DFT results

[r²SCAN + T-matrix and Boltzmann transport] bixbyite In2O3, C interstitial (C_{i}), 1E20 defects/cc, defect charge +4, free-carrier scattering off (remark: this method missed its lab check on dopants that give free carriers; the defect's scattering is probably a little low): mean phonon scattering rate at 0.5 THz due solely to defect-induced IFC changes = 0.32 ns⁻¹, mean phonon scattering rate at 1 THz due solely to defect-induced IFC changes = 5.9 ns⁻¹, mean phonon scattering rate at 1.5 THz due solely to defect-induced IFC changes = 39 ns⁻¹, mean phonon scattering rate at 2 THz due solely to defect-induced IFC changes = 130 ns⁻¹, mean phonon scattering rate at 3 THz due solely to defect-induced IFC changes = 170 ns⁻¹, mean phonon scattering rate at 4 THz due solely to defect-induced IFC changes = 150 ns⁻¹
[r²SCAN + T-matrix and Boltzmann transport] ZnInGaO4 (R3m), Pb at the In position (Pb_{In}), ordered model, q = +1, n_def = 1×10²⁰ cm⁻³, without phonon-carrier scattering (remark: this method missed its lab check on dopants that give free carriers; the defect's scattering is probably a little low; the real, disordered material conducts heat much less well): mean phonon scattering rate at 0.5 THz due solely to defect-induced IFC changes = 0.0037 ns⁻¹, mean phonon scattering rate at 1 THz due solely to defect-induced IFC changes = 0.048 ns⁻¹, mean phonon scattering rate at 1.5 THz due solely to defect-induced IFC changes = 0.22 ns⁻¹, mean phonon scattering rate at 2 THz due solely to defect-induced IFC changes = 0.59 ns⁻¹, mean phonon scattering rate at 3 THz due solely to defect-induced IFC changes = 22 ns⁻¹, mean phonon scattering rate at 4 THz due solely to defect-induced IFC changes = 14 ns⁻¹
[HSE06 (partly with r²SCAN force constants) + T-matrix and Boltzmann transport] alpha-Ga2O3 (R-3c), Mn on Ga's site, charge +1, 3 unpaired electrons, no free-carrier scattering, 1e20 defects/cm³ (remark: the same calculation in r2SCAN missed its lab check on dopants that give free carriers; the defect's scattering is probably a little low; leaves out scattering by the defect's spin or reorientation): mean phonon scattering rate at 1.5 THz due solely to defect-induced IFC changes = 0.35 ns⁻¹, mean phonon scattering rate at 2 THz due solely to defect-induced IFC changes = 1.4 ns⁻¹, mean phonon scattering rate at 3 THz due solely to defect-induced IFC changes = 12 ns⁻¹, mean phonon scattering rate at 4 THz due solely to defect-induced IFC changes = 38 ns⁻¹, mean phonon scattering rate at 6 THz due solely to defect-induced IFC changes = 27 ns⁻¹, mean phonon scattering rate at 8 THz due solely to defect-induced IFC changes = 52 ns⁻¹